## GaAl3PAs3 [Pm], neutral Al-on-P antisite, 32-atom cell, from the pure elements
r2SCAN meta-GGA results
remark: doubtful: it includes the strain energy of another functional's geometry
E_f: 4.11 eV

## corundum-type Ti2O3 [R-3c, #167], Sn dopant on a Ti site, 6.25% Sn
DFT (PBEsol) results
electronic DOS in a window of about ±0.4 eV centered on the Fermi energy: 0.490 states/eV per atom

## TaMo3 [Fm-3m, #225]
EAM (force field) results
polycrystalline shear modulus in the Voigt-Reuss-Hill approximation: 108.5 GPa
polycrystalline Young's modulus (Hill): 285.3 GPa
alloy formation energy referenced to the Im-3m phases of molybdenum and tantalum: -88.02 meV/atom
Poisson's ratio (Voigt–Reuss–Hill average): 0.315
longitudinal sound velocity v_l (polycrystalline): 5.763 km s⁻¹
transverse acoustic velocity v_T in polycrystalline form: 2.995 km s⁻¹

## Nb2HfO6 (001) [P4_2/mnm, #136], 13.4 Å film
DFT (PBEsol) results
remark: doubtful: the cells may differ in a second way, such as a distortion that only some of them made, so their differences needn't come from the stated change
E_vac − E_F: 3.53 eV